Calculated properties

formula & case & method & remark & decadic logarithm of the rate coefficient in s⁻¹ for reaction out of the adsorbed state at 250 °C \\
\hline
amorphous HfO2 with 6.7 OH per nm² & reaction O-H* + Hf(NMe2)4 → O-Hf(NMe2)3* + HNMe2 (Hf(NMe2)4 = tetrakis(dimethylamido)hafnium) at a full inhibitor layer of 1-hexyne (bound by BuCCH + OH* → C6H9* + H2O; 5.0 per nm²), 1.19 nm² cell, gas at 10 Pa & transition-state theory on ωB97M-V//r2SCAN+rVV10 & not checked against measurements; from a constrained structure, not a true saddle; one patch of a glass that a learned potential made; with estimated vibrations & -40.3 \\